Calculated properties

ordered Mg0.25Zn0.75 in Pmmn, #59 by DFT (r2SCAN) -> product of resistivity and electron mean free path along the least favourable axis 13.0 ×10⁻¹⁶ Ω m²
Ti4Ta2C3Sb3 in C2/c, #15 by DFT (r2SCAN) -> product of resistivity and electron mean free path along the least favourable axis 20.0 ×10⁻¹⁶ Ω m²
ordered Hf2CSe0.5S0.5 in P-6m2, #187 by DFT (r2SCAN) -> product of resistivity and electron mean free path along the least favourable axis 54.4 ×10⁻¹⁶ Ω m²
La2Au4Zn3In in P-4m2, #115 by DFT (r2SCAN) -> product of resistivity and electron mean free path along the least favourable axis 25.9 ×10⁻¹⁶ Ω m²
Tl3Mn2ScTe6 in C2/m, #12 by r2SCAN+rVV10 -> product of resistivity and electron mean free path along the least favourable axis 45.3 ×10⁻¹⁶ Ω m², spin polarization of the current 42 %
SrFeOsO6 in P312, #149 by r2SCAN+U -> product of resistivity and electron mean free path along the least favourable axis 187 ×10⁻¹⁶ Ω m², spin polarization of the current -100 %
Mg2RuAl in P4mm, #99 by DFT (r2SCAN) -> product of resistivity and electron mean free path along the least favourable axis 16.4 ×10⁻¹⁶ Ω m²
Mg6Au5Zn in Immm, #71 by DFT (r2SCAN) -> product of resistivity and electron mean free path along the least favourable axis 11.3 ×10⁻¹⁶ Ω m²
ErRhSn in P-62m, #189 by DFT (r2SCAN) -> product of resistivity and electron mean free path along the least favourable axis 27.0 ×10⁻¹⁶ Ω m²
YRhZn in P-62m, #189 by DFT (r2SCAN) -> product of resistivity and electron mean free path along the least favourable axis 20.4 ×10⁻¹⁶ Ω m²
HoRu2SiC in Cmcm, #63 by DFT (r2SCAN) -> product of resistivity and electron mean free path along the least favourable axis 22.5 ×10⁻¹⁶ Ω m²
LaZrIr2Al in I-4m2, #119 by DFT (r2SCAN) -> product of resistivity and electron mean free path along the least favourable axis 23.7 ×10⁻¹⁶ Ω m²
NpPuN3 in C2/m, #12 by DFT (r2SCAN) -> product of resistivity and electron mean free path along the least favourable axis 102 ×10⁻¹⁶ Ω m², spin polarization of the current 100 %
Ba3Sr2Ga2 in C2/m, #12 by DFT (r2SCAN) -> product of resistivity and electron mean free path along the least favourable axis 65.5 ×10⁻¹⁶ Ω m²
CrNi5Ir6 in C2/m, #12 by DFT (r2SCAN) -> product of resistivity and electron mean free path along the least favourable axis 9.66 ×10⁻¹⁶ Ω m², spin polarization of the current -21 %
YAlSi in Cmcm, #63 by DFT (r2SCAN) -> product of resistivity and electron mean free path along the least favourable axis 34.0 ×10⁻¹⁶ Ω m²
Ca2AgAtO6 in R3 by DFT (r2SCAN) -> product of resistivity and electron mean free path along the least favourable axis 594 ×10⁻¹⁶ Ω m²
Sc4RhInGa2 in R-3m by DFT (r2SCAN) -> product of resistivity and electron mean free path along the least favourable axis 18.8 ×10⁻¹⁶ Ω m²
YAl2Ge2 in P-3m1, #164 by DFT (r2SCAN) -> product of resistivity and electron mean free path along the least favourable axis 88.3 ×10⁻¹⁶ Ω m²
BiSbAs in C2/m, #12 by r2SCAN+rVV10 -> product of resistivity and electron mean free path along the least favourable axis 87.2 ×10⁻¹⁶ Ω m²
NiRh6Ga in C2/m, #12 by DFT (r2SCAN) -> product of resistivity and electron mean free path along the least favourable axis 15.3 ×10⁻¹⁶ Ω m², spin polarization of the current 8 %
Zr4GaC2P in P-6m2, #187 by DFT (r2SCAN) -> product of resistivity and electron mean free path along the least favourable axis 125 ×10⁻¹⁶ Ω m²
SrPdAsO6 in P312, #149 by DFT (r2SCAN) -> product of resistivity and electron mean free path along the least favourable axis 149 ×10⁻¹⁶ Ω m², spin polarization of the current -100 %
MgPd2ZnGa in P21/m, #11 by DFT (r2SCAN) -> product of resistivity and electron mean free path along the least favourable axis 17.0 ×10⁻¹⁶ Ω m²